First-principles data

At the r2SCAN level, cubic Pt in Fm-3m, no. 225 ([110] tensile deformation with full transverse and shear relaxation) (remark: not checked against measurements; a lower, probably false magnetic state was set aside; sensitive to the electronic smearing) shows an ε_eng at peak tensile stress of 3.0 %.
According to PBEsol, polar orthorhombic (Pca21) Hf0.5Zr0.5O2 with Y on 3.12% of the cation sites, Sc on 3.12% of the cation sites and compensating vacancies on 1.56% of the O sites (stress-free, one quasi-random Hf15Zr15YScO63 cell, uniform polarization reversal with the polar and spacer layers swapping roles) (remark: not checked against measurements) has a ΔE between final and initial polarization states, E_final − E_initial, with dopants kept on their original sites of 18.0 meV per formula unit and a spontaneous polarisation along c, taken as half the switched charge of 49.8 μC/cm2.
According to r2SCAN, a Zn atom (bonded to 4 O; 3.38 Å from the defect) at interstitial H (charge -1; as a hydroxyl; nearest metals Ga at 2.4 Å, Zn at 2.6 Å, In at 2.9 Å, Zn at 3.0 Å and Zn at 3.0 Å) in amorphous indium gallium zinc oxide with an atomic ratio of In:Ga:Zn = 1:3:2 (remark: such values missed their lab check; a learned potential made the glass; metals trap two of the electrons, and in HSE06 such forms are almost never as stable as charge +1; includes a lasting rearrangement of the glass) has a ⁶⁷Zn NMR quadrupolar coupling parameter C_Q of 24.7 MHz and an electric field gradient asymmetry parameter of 0.42.
According to PBEsol on r2SCAN+rVV10 geometries, Ruddlesden-Popper Ba3Hf2O7 ((001) film at 0% biaxial strain, space group I4/mmm, the ideal Ruddlesden-Popper cell's axes a ≤ b) (remark: this method missed its lab check) has an optical dielectric constant ε_opt (E ∥ a) of 4.52, a relative permittivity at optical frequencies for E ∥ b of 4.52 and a high-frequency dielectric constant along c of 4.57.